Computed values

We ran LAK on r²SCAN geometries on an O atom (bonded to 1 In and 3 Zn; 3.81 Å from the defect) at an O vacancy (charge +2; the missing O was bonded to 1 In, 1 Ga and 2 Zn; nearest metals Ga at 2.4 Å, In at 2.5 Å, Zn at 2.5 Å, Zn at 2.8 Å and Ga at 3.2 Å) in amorphous InGaZnO4 of low density (5.53 g/cm³) (remark: such values missed their lab check; a learned potential made the glass) and found that its ¹⁷O C_Q is 2.52 MHz. We ran DFT-r2SCAN on an O atom (bonded to 4 Zn; 3.50 Å from the defect) at interstitial H (charge -1; as H on metal; nearest metals In at 1.8 Å, In at 2.0 Å, Zn at 3.0 Å, Zn at 3.0 Å and Zn at 3.2 Å) in amorphous In-Ga-Zn oxide (In:Ga:Zn = 1:1:4) (remark: such values missed their lab check; a learned potential made the glass; usually not the lowest form at this charge; includes a lasting rearrangement of the glass) and found that its ¹⁷O C_Q is 0.89 MHz and its EFG asymmetry parameter η is 0.24. We ran DFT-r2SCAN on an O atom (bonded to 3 In and 1 Zn at 2.00 to 2.23 Å) in non-crystalline In-Zn oxide of metal composition In:Zn = 1:1 (non-defective cell, melt-quench realization 1) (remark: such values missed their lab check; a learned potential made the glass) and found that its ¹⁷O C_Q is -1.87 MHz and its EFG asymmetry parameter η is 0.63. When an O atom (neighbours In at 2.18 Å (which has 5 O), In at 2.20 Å (6 O), In at 2.22 Å (5 O), In at 2.40 Å (6 O); 2.4 Å from the defect) at an O vacancy holding one H (charge +1; as H on metal; the missing O was bonded to 4 In; nearest metals In at 2.0 Å, In at 2.4 Å, In at 2.5 Å, In at 2.6 Å and In at 3.2 Å) in non-crystalline In-Ga oxide of metal composition In:Ga = 3:1 is calculated with LAK on r²SCAN geometries (remark: such values missed their lab check; a learned potential made the glass), the ¹⁷O C_Q is -1.50 MHz and the EFG asymmetry parameter η is 0.51.